First-principles data

Q: What does r²SCAN give for a Zn atom (bonded to 4 O; 3.13 Å from the defect) at interstitial H (charge -1; as a hydroxyl; nearest metals Ga at 2.4 Å, Ga at 2.4 Å, Zn at 2.6 Å, Zn at 3.1 Å and Zn at 3.1 Å) in InGaZnO4 in the amorphous state (remark: not checked against measurements; a learned potential made the glass; metals trap two of the electrons, and in HSE06 such forms are almost never as stable as charge +1; includes a lasting rearrangement of the glass; without the cell's charged background, about 0.2 eV higher per unit of positive charge; with the core hole its sign may differ)?
A: The initial-state Zn 1s binding-energy shift (relative to its element's mean in the defect-free film) is -0.03 eV and the initial-state Zn 1s binding-energy shift (relative to the same atom without the defect) is 0.05 eV.

Q: What does r²SCAN give for a Zn atom (bonded to 5 O; 2.88 Å from the defect) at interstitial H (charge -1; as H on metal; nearest metals Zn at 1.7 Å, Zn at 1.8 Å, Zn at 2.2 Å, Zn at 2.7 Å and Zn at 2.9 Å) in a-InGaZnO (In:Ga:Zn = 1:1:4) (remark: not checked against measurements; a learned potential made the glass; usually not the lowest form at this charge; without the cell's charged background, about 0.2 eV higher per unit of positive charge; with the core hole its sign may differ)?
A: The initial-state Zn 1s binding-energy shift (relative to its element's mean in the defect-free film) is -0.13 eV and the initial-state Zn 1s binding-energy shift (relative to the same atom without the defect) is -0.14 eV.

Q: What does r²SCAN give for a Zn atom (neighbours O at 1.88, 1.88, 2.11 and 2.25 Å; nearest metal Ga at 2.99 Å; 2.56 Å from the defect) at an O vacancy (charge +2; the missing O was bonded to 1 Ga and 2 Zn; nearest metals Ga at 1.8 Å, Zn at 2.6 Å, Zn at 3.0 Å, Zn at 3.3 Å and Zn at 3.5 Å) in amorphous In-Ga-Zn oxide (In:Ga:Zn = 1:3:6) (remark: not checked against measurements; a learned potential made the glass; includes a lasting rearrangement of the glass; without the cell's charged background, about 0.2 eV higher per unit of positive charge; with the core hole its sign may differ)?
A: The initial-state Zn 1s binding-energy shift (relative to its element's mean in the defect-free film) is 0.31 eV and the initial-state Zn 1s binding-energy shift (relative to the same atom without the defect) is 0.58 eV.

Task: estimate the r²SCAN result for a Zn atom (bonded to 3 O and 1 H; to 4 O without the defect; 1.81 Å from the defect) at an O vacancy holding one H (charge +1; as H on metal; the missing O was bonded to 4 Zn; nearest metals Zn at 2.0 Å, Zn at 2.1 Å, Zn at 2.2 Å, Zn at 2.6 Å and Zn at 3.6 Å) in amorphous In-Zn mixed oxide with a molar In-to-Zn ratio of 1:5 (remark: not checked against measurements; a learned potential made the glass; includes a lasting rearrangement of the glass; without the cell's charged background, about 0.2 eV higher per unit of positive charge; with the core hole its sign may differ).
Answer: initial-state Zn 1s binding-energy shift (relative to its element's mean in the defect-free film) 0.74 eV and initial-state Zn 1s binding-energy shift (relative to the same atom without the defect) 0.46 eV

Task: estimate the r²SCAN result for a Zn atom (bonded to 4 O; 3.84 Å from the defect) at an O vacancy holding one H (charge -1; as H on metal; the missing O was bonded to 2 In and 2 Ga; nearest metals Ga at 2.0 Å, In at 2.1 Å, In at 2.2 Å, Ga at 2.2 Å and In at 3.5 Å) in a-InGaZnO (In:Ga:Zn = 3:2:1) (remark: not checked against measurements; a learned potential made the glass; metals trap two of the electrons, and in HSE06 such forms are almost never as stable as charge +1; without the cell's charged background, about 0.2 eV higher per unit of positive charge; with the core hole its sign may differ).
Answer: initial-state Zn 1s binding-energy shift (relative to its element's mean in the defect-free film) 0.26 eV and initial-state Zn 1s binding-energy shift (relative to the same atom without the defect) 0.00 eV

Q: What does r²SCAN give for a Zn atom (neighbours O at 1.96, 1.97, 1.98 and 2.04 Å; nearest metal Zn at 3.08 Å) in a-InGaZnO (In:Ga:Zn = 1:3:2) (defect-free, melt-quenched sample 7) (remark: not checked against measurements; a learned potential made the glass)?
A: The initial-state Zn 1s binding-energy shift (relative to its element's mean in the defect-free film) is 0.03 eV.

Q: What does r²SCAN give for a Zn atom (bonded to 4 O; 3.42 Å from the defect) at an O vacancy (charge +2; the missing O was bonded to 2 In and 1 Ga; nearest metals In at 2.2 Å, In at 2.5 Å, Ga at 3.0 Å, Ga at 3.1 Å and In at 3.3 Å) in a-InGaZnO (In:Ga:Zn = 3:1:2) (remark: not checked against measurements; a learned potential made the glass; includes a lasting rearrangement of the glass; without the cell's charged background, about 0.2 eV higher per unit of positive charge; with the core hole its sign may differ)?
A: The initial-state Zn 1s binding-energy shift (relative to its element's mean in the defect-free film) is 0.09 eV and the initial-state Zn 1s binding-energy shift (relative to the same atom without the defect) is 0.24 eV.

Task: estimate the r²SCAN result for a Zn atom (bonded to 4 O; 3.28 Å from the defect) at interstitial H (charge -1; as H on metal; nearest metals In at 1.8 Å, Ga at 1.9 Å, Zn at 3.3 Å, In at 3.4 Å and In at 3.4 Å) in a-InGaZnO (In:Ga:Zn = 2:2:1) (remark: not checked against measurements; a learned potential made the glass; usually not the lowest form at this charge; includes a lasting rearrangement of the glass; without the cell's charged background, about 0.2 eV higher per unit of positive charge; with the core hole its sign may differ).
Answer: initial-state Zn 1s binding-energy shift (relative to its element's mean in the defect-free film) 0.13 eV and initial-state Zn 1s binding-energy shift (relative to the same atom without the defect) -0.39 eV

Task: estimate the r²SCAN result for a Zn atom (bonded to 6 O; to 4 O without the defect; 3.79 Å from the defect) at an O vacancy (charge +2; the missing O was bonded to 3 In and 1 Zn; nearest metals In at 2.4 Å, Zn at 2.5 Å, In at 2.6 Å, In at 2.6 Å and In at 3.4 Å) in a-InGaZnO (In:Ga:Zn = 2:1:1) (remark: not checked against measurements; a learned potential made the glass; without the cell's charged background, about 0.2 eV higher per unit of positive charge; with the core hole its sign may differ).
Answer: initial-state Zn 1s binding-energy shift (relative to its element's mean in the defect-free film) -0.08 eV and initial-state Zn 1s binding-energy shift (relative to the same atom without the defect) -0.24 eV

Task: estimate the r²SCAN result for a Zn atom (bonded to 4 O; 3.23 Å from the defect) at interstitial H (charge +1; as a hydroxyl; nearest metals In at 2.6 Å, In at 2.6 Å, Ga at 2.7 Å, In at 3.1 Å and Zn at 3.2 Å) in amorphous In-Ga-Zn oxide (In:Ga:Zn = 10:1:1) (remark: not checked against measurements; a learned potential made the glass; without the cell's charged background, about 0.2 eV higher per unit of positive charge; with the core hole its sign may differ).
Answer: initial-state Zn 1s binding-energy shift (relative to its element's mean in the defect-free film) 0.02 eV and initial-state Zn 1s binding-energy shift (relative to the same atom without the defect) 0.02 eV

Task: estimate the r²SCAN result for a Zn atom (neighbours O at 1.97, 2.03, 2.03 and 2.09 Å; nearest metal In at 2.90 Å; 2.15 Å from the defect) at an O vacancy (charge +2; the missing O was bonded to 1 Ga and 3 Zn; nearest metals Ga at 2.1 Å, Zn at 2.2 Å, Zn at 2.3 Å, Zn at 2.7 Å and Zn at 3.2 Å) in a-InGaZnO (In:Ga:Zn = 2:1:2) (remark: not checked against measurements; a learned potential made the glass; includes a lasting rearrangement of the glass; without the cell's charged background, about 0.2 eV higher per unit of positive charge; with the core hole its sign may differ).
Answer: initial-state Zn 1s binding-energy shift (relative to its element's mean in the defect-free film) 0.44 eV and initial-state Zn 1s binding-energy shift (relative to the same atom without the defect) 0.56 eV

Task: estimate the r²SCAN result for a Zn atom (bonded to 4 O; 3.83 Å from the defect) at interstitial H (charge -1; as a hydroxyl; nearest metals Zn at 2.3 Å, In at 2.5 Å, In at 2.8 Å, Zn at 2.8 Å and Ga at 3.1 Å) in a-InGaZnO (In:Ga:Zn = 1:1:2) (remark: not checked against measurements; a learned potential made the glass; it may ionize in a larger cell; metals trap two of the electrons, and in HSE06 such forms are almost never as stable as charge +1; includes a lasting rearrangement of the glass; without the cell's charged background, about 0.2 eV higher per unit of positive charge; with the core hole its sign may differ).
Answer: initial-state Zn 1s binding-energy shift (relative to its element's mean in the defect-free film) -0.23 eV and initial-state Zn 1s binding-energy shift (relative to the same atom without the defect) -0.15 eV

Task: estimate the r²SCAN result for a Zn atom (bonded to 4 O; 2.14 Å from the defect) at interstitial H (charge +1; as a hydroxyl; nearest metals Zn at 2.1 Å, Zn at 2.4 Å, In at 2.6 Å, In at 2.7 Å and Zn at 2.7 Å) in amorphous In-Zn mixed oxide with a molar In-to-Zn ratio of 1:3 (remark: not checked against measurements; a learned potential made the glass; includes a lasting rearrangement of the glass; without the cell's charged background, about 0.2 eV higher per unit of positive charge; with the core hole its sign may differ).
Answer: initial-state Zn 1s binding-energy shift (relative to its element's mean in the defect-free film) 0.42 eV and initial-state Zn 1s binding-energy shift (relative to the same atom without the defect) 0.63 eV

Q: What does r²SCAN give for a Zn atom (bonded to 4 O and 1 H; to 4 O without the defect; 1.82 Å from the defect) at interstitial H (charge -1; as H on metal; nearest metals Zn at 1.6 Å, Zn at 1.8 Å, In at 2.6 Å, In at 2.8 Å and Zn at 3.2 Å) in amorphous In-Zn oxide (In:Zn = 1:1) (remark: not checked against measurements; a learned potential made the glass; usually not the lowest form at this charge; includes a lasting rearrangement of the glass; without the cell's charged background, about 0.2 eV higher per unit of positive charge; with the core hole its sign may differ)?
A: The initial-state Zn 1s binding-energy shift (relative to its element's mean in the defect-free film) is -0.11 eV and the initial-state Zn 1s binding-energy shift (relative to the same atom without the defect) is 0.03 eV.

Q: What does r²SCAN give for a Zn atom (bonded to 4 O; 3.96 Å from the defect) at an O vacancy holding two H (charge +2; as one H on metal and a hydroxyl; the missing O was bonded to 2 In and 2 Zn; nearest metals Zn at 2.0 Å, In at 2.1 Å, In at 2.6 Å, Zn at 3.0 Å and Zn at 3.0 Å) in amorphous In-Zn mixed oxide with a molar In-to-Zn ratio of 1:2 (remark: not checked against measurements; a learned potential made the glass; without the cell's charged background, about 0.2 eV higher per unit of positive charge; with the core hole its sign may differ)?
A: The initial-state Zn 1s binding-energy shift (relative to its element's mean in the defect-free film) is 0.35 eV and the initial-state Zn 1s binding-energy shift (relative to the same atom without the defect) is 0.08 eV.

Q: What does r²SCAN give for a Zn atom (bonded to 5 O; 3.92 Å from the defect) at an O vacancy (charge 0; the missing O was bonded to 1 Ga and 2 Zn; nearest metals Ga at 1.6 Å, Zn at 1.7 Å, Zn at 1.8 Å, In at 3.0 Å and Ga at 3.4 Å) in a-InGaZnO (In:Ga:Zn = 5:1:3) (remark: not checked against measurements; a learned potential made the glass; with the core hole its sign may differ)?
A: The initial-state Zn 1s binding-energy shift (relative to its element's mean in the defect-free film) is -0.05 eV and the initial-state Zn 1s binding-energy shift (relative to the same atom without the defect) is 0.00 eV.